First-principles data

* sapphire (aluminum oxide), nearest-neighbor H_i–Ga_Al pair, lowest formation energy configuration for each q: DD-r²SCAN (remark: not checked against measurements) lowest diagonal component of the elastic dipole tensor in its principal axes, for charge state -1 and a Fermi level at the valence band edge (positive if it swells the crystal) -2.7 eV, intermediate principal value of the elastic dipole tensor (positive = expansive) for charge state -1, Fermi level at the VBM 21.8 eV, largest eigenvalue of the defect force-dipole tensor at charge -1, with the Fermi level at the valence band edge (positive when the defect expands the lattice) 21.8 eV
* tantalum hemicarbide in No. 164, Zn_i: PBEsol on r²SCAN geometries (remark: not checked against measurements) dissolution energy of Zn, referenced to bulk Zn 4.48 eV
* bare Ir(111), C atom (in C5H4; bonded to 2 C, and to 2 Ir of the surface) of the adsorbed product of the step C5H5* → C5H4* + H* (earlier: Cp is adsorbed alone), coverage 0.98 per nm²: r²SCAN ΔSCF on r²SCAN+rVV10 geometries (remark: its lab check passed, but had no case like this; the product may have lower forms) C 1s core-level binding energy relative to EF (calibrated against one experimental peak) 284.09 eV
* rutile germania, Ta_Ge, lowest formation energy configuration for each q: HSE06 (remark: the supercell may bias an open shell's anisotropy; a charge isn't stable at this strain; not checked against measurements) CTL (+1/0) referenced to the valence band edge, +2% in-plane biaxial strain on (001) 3.757 eV
* A-lanthana, Sn_La, total magnetic moment 0 μB for q = +1 and 1 μB for q = 0, metastable configuration at q = +1: DD-r²SCAN (remark: one charge is never the lowest (negative U); from an extrapolated curve; such barriers missed their lab check, and real ones can be far lower) ΔEb for electron capture, q = +1 (classical, from potential energy curves along the configuration coordinate) 0.27 eV
* non-crystalline In–Ga–Zn oxide with [In]:[Ga]:[Zn] = 1:3:2, O atom (bonded to 1 In, 1 Ga and 2 Zn; 3.33 Å from the defect) at an O vacancy (charge 0; the missing O was bonded to 2 Ga and 1 Zn; nearest metals Ga at 1.5 Å, Ga at 1.5 Å, Zn at 2.0 Å, Ga at 2.9 Å and Zn at 3.5 Å): r²SCAN (remark: not checked against measurements; a learned potential made the glass; with the core hole its sign may differ) initial-state contribution to the O 1s binding energy shift from the average over O atoms in the defect-free film 0.23 eV, O 1s binding energy shift in the initial-state approximation, relative to the same atom without the defect 0.09 eV
* H-terminated Ge(111) surface, one H atop each top Ge atom, after Cl substitution of 2.4 H nm⁻², removal of one surface atom as GeCl(g), in-plane supercell area: 1.25 nm2: RPBE//r²SCAN+rVV10 (remark: not checked against measurements; an upper bound) minimum removal energy over the sites sampled, any ligands coming from the surface 3.46 eV
* m-zirconium dioxide, nearest-neighbor F_i–Nb_Zr pair, charge -2, spin 1, about C1 symmetry, nucleus: Nb with 7 O at 2.07 to 2.35 Å, part of the defect and with the most spin: HSE06 Voronoi spin population of the atom 1.462 electrons, atomic s spin population ρs (PAW sphere) 0.010 electrons, p-projected spin magnetization within the atom's PAW sphere 0.013 electrons, d contribution to the site's PAW-sphere spin magnetisation 1.396 electrons
* β-Si3N4(0001) with 6.0 NH2 and 6.0 NH per nm², band of the C-C stretch of C bonded to three C and Ru (mixed with the antisymmetric deformation of CH3 bonded to C; one mode per cell) at the reacting site after the step Ru(dmbd)(CO)3 → Ru(dmbd)(CO)2* + CO (dmbd = 2,3-dimethylbutadiene), 1.5 nm² cell: rev-vdW-DF2 (remark: not checked against measurements; the product may have lower forms) absolute IR intensity A per cell (E-field perpendicular to the surface) 0.0 km/mol
* wurtzite ZnS with Mg on 50% of the cation sites, stress-free, one quasi-random Zn24Mg24S48 cell, single domain: LDA (remark: not checked against measurements) elastic stiffness constant C11 108 GPa, elastic stiffness constant C12 59 GPa, elastic stiffness constant C13 50 GPa, elastic stiffness constant C33 117 GPa, elastic stiffness constant C44 22 GPa
* BN in F-43m, interstitial Hf, in the lowest form on its migration path: HSE06 (remark: not checked against measurements) lowest diagonal component of the elastic dipole tensor in its principal axes, for charge state +4 and a Fermi level at the valence band edge (positive if it swells the crystal) 60.3 eV, intermediate principal value of the elastic dipole tensor (positive = expansive) for charge state +4, Fermi level at the VBM 62.1 eV, largest eigenvalue of the defect force-dipole tensor at charge +4, with the Fermi level at the valence band edge (positive when the defect expands the lattice) 62.1 eV
* H-terminated GaN(0001) apart from the reaction site, reaction B(C2H5)3(g) + NH2* → NH(B(C2H5)2)* + C2H6(g) (exchange with a surface group; the two bonds swap partners) at a surface Ga atom, three-quarters of the surface atoms H-terminated, an adjacent Ga among them, A = 1.05 nm² per cell: transition-state theory on ωB97M-V//r²SCAN+rVV10 (remark: not checked against measurements; the surface rearranged as it relaxed) common logarithm of the rate constant in s⁻¹ for going from an intermediate over the barrier at 700 °C 4.8, common logarithm of the rate constant in s⁻¹ for going from an intermediate over the barrier at 900 °C 6.4, common logarithm of the rate constant in s⁻¹ for going from an intermediate over the barrier at 1100 °C 7.5